At the r2SCAN+rVV10 level, Ag₃Er₂CsTe₅ [Cmcm] shows an average Bader charge of Cs of 0.77 e, an average Bader charge of Ag of 0.12 e, an average Bader charge of Er of 1.79 e and an average Bader charge of Te of -0.95 e.

At the DFT-r2SCAN level, Ru₅Sc₆Ge [Immm] shows an average Bader charge of Sc of 1.49 e, an average Bader charge of Ru of -1.53 e and an average Bader charge of Ge of -1.29 e.

At the DFT-r2SCAN level, Ga₄Cu₃NiY₂ [P4̄m2] shows an average Bader charge of Y of 1.74 e, an average Bader charge of Ni of -0.58 e, an average Bader charge of Cu of -0.64 e and an average Bader charge of Ga of -0.24 e.

According to r2SCAN+rVV10, Sn₃BaSb₄ [Pnma] has an average Bader charge of Ba of 1.26 e, an average Bader charge of Sn of 0.29 e and an average Bader charge of Sb of -0.53 e.

According to r2SCAN+rVV10, UGdTe₆ [Amm2] has an average Bader charge of Gd of 1.70 e, an average Bader charge of U of 1.68 e and an average Bader charge of Te of -0.56 e.

At the DFT-r2SCAN level, In₅Co₂Y₄ [P2/m] shows an average Bader charge of Y of 1.52 e, an average Bader charge of Co of -1.18 e and an average Bader charge of In of -0.75 e.

At the DFT-r2SCAN level, AuRhY₂ [P4/mmm] shows an average Bader charge of Y of 1.67 e, an average Bader charge of Rh of -1.77 e and an average Bader charge of Au of -1.57 e.

According to DFT-r2SCAN, PtNi₃Y₂As₄ [P4̄m2] has an average Bader charge of Y of 1.78 e, an average Bader charge of Ni of -0.17 e, an average Bader charge of Pt of -0.89 e and an average Bader charge of As of -0.54 e.

At the DFT-r2SCAN level, Ga₄Pd₅Ca₂ [Fmmm] shows an average Bader charge of Ca of 1.46 e, an average Bader charge of Pd of -0.77 e and an average Bader charge of Ga of 0.23 e.

At the DFT-r2SCAN level, Ga₂PdSr [R3̄m] shows an average Bader charge of Sr of 1.37 e, an average Bader charge of Pd of -1.01 e and an average Bader charge of Ga of -0.18 e.

At the r2SCAN+rVV10 level, ZnAgTl₂Br₅ [Cmc2₁] shows an average Bader charge of Tl of 0.68 e, an average Bader charge of Ag of 0.50 e, an average Bader charge of Zn of 1.03 e and an average Bader charge of Br of -0.58 e.

At the r2SCAN+U level, TlPuWO6 [Imma] shows an average Bader charge of Tl of 0.87 e, an average Bader charge of Pu of 2.70 e, an average Bader charge of W of 3.26 e and an average Bader charge of O of -1.14 e.

According to DFT-r2SCAN, Cu₃Si (tricopper silicide) [Pmm2] has an average Bader charge of Cu of -0.02 e and an average Bader charge of Si of 0.05 e.

According to r2SCAN+rVV10, C₁₀H₆Cl₆CoN₂ [P4̄b2] has an average Bader charge of Co of 1.27 e, an average Bader charge of C of 0.27 e, an average Bader charge of N of -1.32 e, an average Bader charge of H of 0.14 e and an average Bader charge of Cl of -0.36 e.

According to DFT-r2SCAN, Zn₁₃Ru [C2/m] has an average Bader charge of Ru of -0.81 e and an average Bader charge of Zn of 0.06 e.

According to r2SCAN+U, BaYCuCoO5 [P4mm] has an average Bader charge of Ba of 1.58 e, an average Bader charge of Y of 2.25 e, an average Bader charge of Cu of 1.10 e, an average Bader charge of Co of 1.58 e and an average Bader charge of O of -1.30 e.